Simulation summary

- foordite (tin niobate), -3.6% uniaxial deformation along [100], cell otherwise fixed: r2SCAN meta-GGA εs 54.7
- Al2B3N5 (space group No. 119), at 8 GPa: r²SCAN+D4 εs 8.9
- Cs3RbNa4Se2Te2 (space group I4mm): DFT (PBEsol) εs 9.1
- ordered ZnS0.5Se0.5 (space group No. 122): DFT (PBEsol) εs 9.7
- AuO6Sc3 (space group No. 2): DFT (PBEsol) εs 19.3
- rock-salt barium polonide: r2SCAN meta-GGA εs 12.4
- N6Ti2Zn3Zr (space group No. 157): DFT (PBEsol) εs 100.8
- GaAl4As5 (space group I-4): r2SCAN meta-GGA εs 10.8